Simulation summary

At the LDA level, B substituting for C in a sheet of C (3.12% B) (remark: doubtful: the k-mesh, or the interpolation on it, may be too coarse) shows a net spin magnetic moment per cell of 0.479 Bohr magnetons and a maximum site-projected spin moment of 0.012 Bohr magnetons. At the MACE-MPA-0 (machine-learned potential) level, a neutral H monovacancy (VH) in MgNiH$_{2}$ in P4/mmm (under +1% of biaxial strain in the (001) plane (on the ordered crystal's own axes), 32-atom cell, from the pure elements) shows a defect formation energy of 0.2 eV.